First-principles data

We ran scalar-relativistic LDA on an isolated neutral Xe–La atom pair (energies in the center-of-mass system, collision at zero impact parameter, lowest state found) (remark: not checked against measurements) and found that its distance of closest approach at 1000 eV is 0.749 Å and its distance of closest approach at 3000 eV is 0.537 Å.

We ran CCSD(T)//ωB97X-D3(BJ) on the gas-phase dissociative ionization e⁻ + SnMe3Cl → SnMe3 + Cl⁺ + 2 e⁻ (remark: not checked against measurements) and found that its thermochemical onset at 0 K is 17.17 eV.

We ran optB88-vdW//r2SCAN+rVV10 on bis(cyclopentadienyl)dimethylhafnium adsorbed on a full inhibitor layer of 3-hexyne (bound by hexyne → C6H9* + ½ H2; 3.4 per nm²), less one molecule per cell, on pristine W(110) (lateral cell area: 1.48 nm²) (remark: not checked against measurements) and found that its adsorption energy for molecular (undissociated) adsorption, negative if favourable is -0.94 eV.

We ran r2SCAN+rVV10 on the reaction Br* + H* → HBr(g) (recombinative desorption) at neighbouring atoms of two dimers in one row (Ge-Br and Ge-H) on otherwise bare Si(001)-(2×1) (2.36 nm² slab cell) (remark: a state with two lone dangling bonds may have a lower, spin-polarized form) and found that its ZPE correction to the reaction energy, with separated products as the final state is -0.08 eV.

When the band of the antisymmetric Si-O stretch of O bonded to C and Si (mixed with the skeletal bend at Si bonded to C and three O; one mode per cell) at the reacting site after the step O-H* + Si(nPr)(OMe)3 → O-Si(nPr)(OMe)2* + MeOH on (101) surface of α-cristobalite SiO$_2$ with 4.9 Q³ silanols/nm² (lateral cell size 1.6 nm²) is calculated with GGA-PBEsol (remark: the product may have lower forms), the mean bond length ⟨r⟩ of the stretching bonds is 1.655 Å.

We ran r2SCAN+rVV10 on the 180° polarization domain wall on the (110) plane of orthorhombic HfO$_2$ (space group No. 29, Pca2_1) (a twin that exchanges a and b, by the operation (b,-a,-c)) and found that its ⟨d(Hf)⟩ in the domain interior is 2.143 Å, its mean bond distance around Hf atoms at the domain wall is 2.149 Å and its average Hf bond length at the saddle point of domain-wall motion is 2.193 Å.

We ran r²SCAN on an O atom (bonded to 2 In and 1 Ga at 1.82 to 2.14 Å) in amorphous InGaZnO4 of low density (4.75 g/cm³) (defect-free, quenched sample 7) (remark: such values missed their lab check; a learned potential made the glass) and found that its ¹⁷O quadrupole coupling constant (C_Q) is 4.36 MHz and its asymmetry η$_Q$ of the quadrupole coupling tensor is 0.85.

We ran PBE0-D3(BJ) on gaseous YCp3(AsH3) and found that its dipole moment μ is 2.22 D, its HOMO energy, E$_{HOMO}$ is -5.48 eV, its computed HOMO–LUMO gap is 4.76 eV, its E$_{ZPE}$ is 725.0 kJ/mol, its standard molar entropy at 298 K is 562 J/(mol K) and its harmonic vibrational frequency of the most intense IR band is 791 1/cm.

When H$_{i}$-B$_{Si}$ in beta-silicon nitride (charge 0, C1 symmetry, local vibrational mode: the 4th highest of 4, in a phonon gap) is calculated with r²SCAN (remark: its lab check passed, but had no case like this; may lie within the host's longitudinal optical band), the H→D isotope shift of the defect's harmonic vibrational frequency is -13.4 1/cm and the harmonic H/D frequency ratio with the defect's H replaced by D is 1.018.

When the reaction HfCp(NMe2)3 → C11H22HfN3* + H* (by C-H scission; HfCp(NMe2)3 = (cyclopentadienyl)tris(dimethylamido)hafnium) on bare Mo(110) (1.12 nm² cell, gas at 10 Pa) is calculated with transition-state theory on r2SCAN+rVV10 (remark: this method missed its lab check on sticking probabilities; crowded by its periodic images), the log10(r$_{net}$ / s⁻¹) per site at 150 °C, competing reactions neglected is 4.1, the log10(r$_{net}$ / s⁻¹) per site at 250 °C, competing reactions neglected is 4.1, the log10(r$_{net}$ / s⁻¹) per site at 350 °C, competing reactions neglected is 4.0 and the log10(r$_{net}$ / s⁻¹) per site at 450 °C, competing reactions neglected is 4.0.

We ran HSE06 ΔSCF on r2SCAN+rVV10 geometries on a C atom (in C2H4O2; bonded to 2 O and C, and to Si of the surface) of reacted acetic acid (inserted into a surface Si-Si bond) on (NH$_2$ + H)/Si(100)-(2×1) (one pair per dimer, all NH$_2$ on one side of the row) (surface coverage 0.85 nm⁻²) (remark: other products may be lower) and found that its C 1s XPS binding energy referred to the vacuum level of the surface before adsorption and calibrated to a single measured peak is 291.46 eV.

We ran ωB97M(2)//PBE0-D3(BJ) on the gas-phase reaction SiH2(NEt2)2 → SiH2(NHEt)(NEt2) + C2H4 (remark: not checked against measurements) and found that its one-step activation enthalpy at 298 K is 285.8 kJ/mol.

When an unsupported 6-cation-layer slab model of the rutile (P42/mnm) SnO$_2$ (100) surface (without adsorbed species) is calculated with r2SCAN+rVV10 (remark: not checked against measurements; the k-mesh can miss a band edge), the average ionization potential of the two surfaces is 8.41 eV, the mean electron affinity of the two faces is 6.33 eV and the computed energy band gap (counting any surface states) is 2.08 eV.

When polar orthorhombic HfO$_2$ with Si substituting for 6.25% of the cations (stress-free, single Hf$_{30}$Si$_2$O$_{64}$ special quasirandom structure, lowest-barrier path found without constraints for polarization reversal in 32 formula units) is calculated with HSE06 on r2SCAN+rVV10 geometries, the computed energy band gap (at the transition state) is 6.07 eV.

When the reaction MoH2Cp2* + H* → MoH2(Cp)* + CpH* on Si-terminated Mo3Si(110) is calculated with harmonic transition-state theory on r2SCAN+rVV10//rev-vdW-DF2 (remark: the same calculation in rev-vdW-DF2 missed its lab check on barriers; the saddle is only one stage's, and another may be higher; DFT didn't follow the whole path), the log10 of the forward reaction rate per site in s⁻¹ at unit coverages and 200 °C is 6.2, the log10 of the forward reaction rate per site in s⁻¹ at unit coverages and 300 °C is 7.4, the log10 of the forward reaction rate per site in s⁻¹ at unit coverages and 400 °C is 8.3 and the log10 of the backward rate constant in site⁻¹ s⁻¹ at 300 °C and unit coverages is -6.3.

We ran B3LYP-D4/C-PCM on the transition state in the aqueous cleavage of the In-O bond of In(OH)2(H2O)-OIn(OH)2(H2O) (a cluster model of In2O3) by water (3 further explicit waters, in pure water, hydrolysis; at this point: In-O breaks) and found that its In-O bond distance (bond to the leaving group) is 2.981 Å and its magnitude of the imaginary vibrational frequency is 107 1/cm.

We ran r2SCAN+rVV10 on a C atom (bonded to 3 H and O) of intact adsorbed MeOH on bare Rh(111) (coverage 1.01 per nm²) and found that its length of the shortest carbon–hydrogen bond is 1.09 Å, its distance from C to its farthest bonded H neighbor is 1.10 Å, its r(C-O) is 1.44 Å and its height along the surface normal, measured from the adsorbate-free slab's topmost heavy atom is 3.0 Å.

When a Si dangling bond (backed by three O) with Al in place of the Si near the interface of SiO2 on Si(001) (within non-crystalline SiO$_2$, 3.1 Å from interface no. 1) is calculated with HSE06 (remark: one site in one model; a hybrid's energy for a metal is a doubtful reference; not checked against measurements), the passivation reaction energy (negative if exothermic) exchanging atoms with fcc Al and Si (Fermi level at mid-gap of Si) is -1.70 eV.

We ran rev-vdW-DF2//r2SCAN+rVV10 on the ligand transfer F* + SiHCl(CH3)2 → H* + SiFCl(CH3)2, which hands H to a top Ga atom (originally bonded to 3 F and 2 O) on fluorinated β-Ga2O3(010), with 11.6 F per nm² (1.37 nm² cell) (remark: not checked against measurements; the surface is metastable, as it has a lower form) and found that its adsorption energy before reaction (negative if bound) is -0.86 eV, its E$_{rxn}$, isolated reactants to isolated products is -0.61 eV, its ΔE from separated reactants to adsorbed products, prior to desorption is -1.35 eV and its ΔE$_{des}$ of the gaseous product is 0.74 eV.

We ran r²SCAN on a regular Al-O bond near the interface of Al2O3 on GaN(0001) (1.6 Å into the amorphous Al2O3 from interface 1, the Ga face, (0001), of GaN against Al2O3, total charge 0, reaction: Al-O + H2O → Al-OH + H-O) (remark: one path at one site in one model; the bonds that change differ from those named; a higher saddle may be missing; more than one step, with one saddle converged; not checked against measurements) and found that its E$_{TS}$ − E(site⁰) − E(H$_2$O, gas) is 1.19 eV.

When the reaction Si-C + HF → Si-F + H-C of one molecule with one Si-C bond in amorphous SiOCN with 11% H (modelled as Si40O40N18C10H14) (at one 1.98 Å bond picked for a low product, with the attacked Si bonded to 3 O and 1 C, and the leaving C to 2 H and 2 Si at angles of 101°, 102° and 140° to the bond) is calculated with r2SCAN on r2SCAN+rVV10 geometries (remark: the same calculation in r2SCAN+rVV10 missed its lab check on reaction energies; the glass is a bond-switching model), the ΔE$_r$ with respect to the isolated gas molecule and the empty glass host (exothermic if < 0) is -3.43 eV.

When a surface Al atom (bonded to 3 O, and to O of the adsorbate; 0.3 Å above the adsorbate-free surface's top heavy atom) beside intact adsorbed Si(OEt)4 on clean α-Al$_2$O$_3$(0001) surface (surface coverage 0.73 nm⁻²) is calculated with HSE06 ΔSCF on r2SCAN+rVV10 geometries (remark: its lab check passed, but had no case like this), the Al 2p3/2 core-level shift with respect to the substrate line is -0.06 eV.

As measured, Ta3Si (P42/n) has a formation enthalpy of -36.9 kcal/mol (298 K). We ran RPBE//rev-vdW-DF2 on Ti3P-type Ta$_3$Si and found that its formation energy per atom is -0.44 eV atom⁻¹.

When Pd on S's site in free-standing monolayer 2H-MoS2 is calculated with dielectric-dependent range-separated hybrid r2SCAN (remark: such values missed their lab check), the (-/0) CTL above the VBM is 2.44 eV, the (-/0) CTL below the CBM is 0.31 eV and the (0/-1) transition level referenced to vacuum is -4.22 eV.

We ran ωB97M-V/SMD//B3LYP-D4 with no outer waters on [Bi(H$_2$PO$_4$)(H$_2$O)$_7$]²⁺(aq) (square antiprismatic, singlet, ligand bound by 1 phosphoryl O, protonated at phosphoryl O ×2; ligand, in any protonation state: phosphate) and found that its Wiberg bond order from Bi to the ligand's phosphoryl O is 0.35, its lowest Wiberg index between bismuth and an aqua ligand is 0.20 and its largest Wiberg index between bismuth and any aqua ligand is 0.24.

We ran LAK on r2SCAN geometries on an O atom (bonded to 2 In and 1 Ga; 3.55 Å from the defect) at interstitial H (charge -1; as H on metal; nearest metals Zn at 1.6 Å, Zn at 1.9 Å, Zn at 2.6 Å, Ga at 2.8 Å and Zn at 3.2 Å) in amorphous In-Ga-Zn oxide (In:Ga:Zn = 1:1:2) (remark: such values missed their lab check; a learned potential made the glass; usually not the lowest form at this charge) and found that its ¹⁷O quadrupole coupling constant (C_Q) is 5.24 MHz.

We ran rev-vdW-DF2 on a layer of adsorbed NH on N-terminated ε-TaN(10$\bar{1}$1) (simulation cell of 1.12 nm² in the surface plane) (remark: the surface itself rearranges; lies above a mixture of thinner and denser layers in rev-vdW-DF2) and found that its Φ(θ = 10.7 nm⁻²) is 3.81 eV and its Bader net charge per adsorbed species (mean) at 10.7/nm² is -0.79 e.

When TiO$_2$ in the rutile structure with Y on 2 of the Ti sites and 1 O site left vacant in 8 formula units (lowest-energy configuration found, (101) film coherently strained to IrO$_2$, space group P1, ideal rutile axes) is calculated with r2SCAN+rVV10 (remark: not checked against measurements; the rutile cell is partly reconstructed; undoped rutile TiO2 comes out much too soft; includes local shifts around the defects), the average polar displacement of Ti along a is 0.077 Å, the b component of the average Ti polar displacement is 0.137 Å and the c component of the average Ti polar displacement is 0.048 Å.

When the fourth intermediate in the aqueous cleavage of the Si-N bond of SiF3-NHSiH3 (a cluster model of silicon nitride) by water (helped by H3PO4) (3 further explicit waters, etchant at 1 mol/L, associative path; at this point: adduct) is calculated with B3LYP-D4/C-PCM, the Si-N bond distance (bond to the leaving group) is 1.952 Å.

When the pre-reactive complex for the protonolysis reaction BCl$_3$ + H$_2$O$_2$ → BCl$_2$OOH + HCl in the gas phase (in the singlet electronic state) is calculated with ωB97X-D3(BJ), the entropy relative to the separated reactants at 298 K and 1 bar is -156.6 J/(mol K) and the q$_{Hirshfeld}$ (first reactant fragment) is -0.28 e.

When an isolated neutral Co–Cu atom pair (energies in the center-of-mass system, collision at zero impact parameter, lowest state found) is calculated with scalar-relativistic Hartree-Fock (remark: not checked against measurements), the distance of closest approach at 3 eV is 1.814 Å, the distance of closest approach at 10 eV is 1.510 Å, the distance of closest approach at 30 eV is 1.237 Å, the distance of closest approach at 100 eV is 0.963 Å, the distance of closest approach at 300 eV is 0.736 Å and the distance of closest approach at 1000 eV is 0.527 Å.

When a Zn atom (bonded to 4 O; to 5 O without the defect; 2.05 Å from the defect) at an O vacancy (charge +2; the missing O was bonded to 2 In and 1 Zn; nearest metals Zn at 2.0 Å, In at 2.4 Å, In at 2.5 Å, In at 3.4 Å and In at 3.5 Å) in a-InGaZnO (In:Ga:Zn = 5:1:3) is calculated with r²SCAN (remark: such values missed their lab check; a learned potential made the glass), the ⁶⁷Zn quadrupolar coupling constant C_Q is -18.8 MHz and the asymmetry η$_Q$ of the quadrupole coupling tensor is 0.44.